According to rev-vdW-DF2, Ta in place of one Ru atom 2.3 Å below the Ru(10-11) surface (remark: this method missed its lab check on pure metals) has a Ta-for-Ru substitution energy vs. solid tantalum and ruthenium of -1.02 eV and a segregation energy E_seg with respect to the same type of site at a depth of 4.4 Å (negative if this site is favoured) of -0.27 eV.

At the r²SCAN+rVV10 on rescaled rev-vdW-DF2 geometries level, Nb in place of one Mo atom 5.0 Å below the Si-terminated tetragonal MoSi2(112) surface (remark: the same calculation in rev-vdW-DF2 missed its lab check on pure metals) shows a Nb-for-Mo substitution energy vs. solid niobium and molybdenum of 0.31 eV.